* biaxially strained (+3.0%) clean Si(001)-(2×1), neutral Te atom on Si's site, 2.51 nm² supercell: RPBE//r²SCAN+rVV10 (remark: r2SCAN+rVV10 missed its lab check; includes a rearrangement of the surface) energy of the atom in the outermost layer relative to the ninth layer -2.92 eV, energy of the atom in the second layer relative to the ninth layer -1.23 eV, E<sub>seg</sub>, 9th → 4th layer, under a dimer row (negative if favorable) -1.52 eV
* clean Ge(001)-2×1, strained by −3.0% in its plane, neutral Te atom on Ge's site, 1.20 nm² cell: RPBE//r²SCAN+rVV10 (remark: r2SCAN+rVV10 missed its lab check; includes a rearrangement of the surface; may include the trapping of the dopant's carrier) energy of the atom in the outermost layer relative to the ninth layer -3.14 eV, E<sub>seg</sub>, 9th → 4th layer, under a dimer row (negative if favorable) -1.27 eV
* clean Si(001)-2×1, strained by +1.5% in its plane, neutral P atom on Si's site, cell area 2.44 nm²: HSE06-D3(BJ)//r²SCAN+rVV10 (remark: r2SCAN+rVV10 missed its lab check; its electronic state is in doubt; the reference's carrier lies at the surface, so it depends on that one's depth) segregation energy from the ninth atomic layer to the top atomic layer (negative if favourable) -1.10 eV, second-layer segregation energy relative to the ninth layer, negative if favourable -0.37 eV, E(layer 3, under a dimer row) − E(layer 9), negative if favorable -0.52 eV, E<sub>seg</sub> from layer 9 to layer 4 between dimer rows, negative if favourable -0.03 eV, energy to move the atom from the ninth to the fourth atomic layer below a dimer row, negative if favourable -0.58 eV, E<sub>seg</sub>(9→6), negative if favourable -0.13 eV
* diamond(001)-2×1-H, neutral Ge atom on C's site, 1.01 nm² supercell: RPBE//r²SCAN+rVV10 (remark: r2SCAN+rVV10 missed its lab check) energy of the atom in the outermost layer relative to the ninth layer -4.62 eV, energy of the atom in the second layer relative to the ninth layer -2.81 eV, segregation energy from the ninth to the third atomic layer (between the dimer rows), negative if favourable -2.17 eV, layer-9-to-layer-3 segregation energy, beneath-dimer-row position, negative values favour segregation 0.14 eV, segregation energy from layer 9 to layer 4 (between dimer rows), negative if favorable -1.31 eV, E<sub>seg</sub>, 9th → 4th layer, under a dimer row (negative if favorable) 0.90 eV
* biaxially strained (+3.0%) clean Si(001)-(2×1), neutral In atom on Si's site, 2.51 nm² supercell: RPBE//r²SCAN+rVV10 (remark: r2SCAN+rVV10 missed its lab check; a bare dimer is flat rather than buckled in some state; a structure isn't fully relaxed; on this stretched face a flat dimer may be lower; the reference has a trapped carrier, so it depends on that one's depth) energy of the atom in the outermost layer relative to the ninth layer -1.70 eV, segregation energy from the ninth to the third atomic layer (between the dimer rows), negative if favourable -0.66 eV, energy change on moving the atom from the ninth to the sixth layer -0.11 eV
* Br-covered Si(001)-2×1, neutral Pb atom on Si's site, 2.36 nm² supercell: r²SCAN+rVV10 (remark: this method missed its lab check) energy of the atom in the outermost layer relative to the ninth layer -0.29 eV, energy of the atom in the second layer relative to the ninth layer -0.20 eV, segregation energy from the ninth to the third atomic layer (between the dimer rows), negative if favourable -0.25 eV, layer-9-to-layer-3 segregation energy, beneath-dimer-row position, negative values favour segregation 0.04 eV, segregation energy from layer 9 to layer 4 (between dimer rows), negative if favorable -0.24 eV, E<sub>seg</sub>, 9th → 4th layer, under a dimer row (negative if favorable) 0.16 eV
* H-covered Ge(001)-2×1, neutral S atom on Ge's site, 1.28 nm² supercell: HSE06-D3(BJ)//r²SCAN+rVV10 (remark: r2SCAN+rVV10 missed its lab check; includes a rearrangement of the surface) energy of the atom in the outermost layer relative to the ninth layer -1.38 eV, segregation energy from the ninth to the third atomic layer (between the dimer rows), negative if favourable -0.39 eV, layer-9-to-layer-3 segregation energy, beneath-dimer-row position, negative values favour segregation -0.93 eV
* biaxially strained (−3.0%) clean Ge(001)-(2×1), neutral Al atom on Ge's site, 1.20 nm² supercell: r²SCAN+rVV10 (remark: this method missed its lab check) energy of the atom in the outermost layer relative to the ninth layer -0.33 eV, energy of the atom in the second layer relative to the ninth layer -0.07 eV, segregation energy from the ninth to the third atomic layer (between the dimer rows), negative if favourable -0.21 eV, layer-9-to-layer-3 segregation energy, beneath-dimer-row position, negative values favour segregation -0.15 eV, segregation energy from layer 9 to layer 4 (between dimer rows), negative if favorable -0.08 eV, E<sub>seg</sub>, 9th → 4th layer, under a dimer row (negative if favorable) 0.06 eV
* H-covered Si(001)-2×1, strained by −3.0% in its plane, neutral N atom on Si's site, 2.22 nm² cell: HSE06-D3(BJ)//r²SCAN+rVV10 (remark: r2SCAN+rVV10 missed its lab check; includes a rearrangement of the surface; its electronic state is in doubt) segregation energy from the ninth atomic layer to the top atomic layer (negative if favourable) -0.66 eV, energy to move the atom from the ninth to the fourth atomic layer below a dimer row, negative if favourable -0.25 eV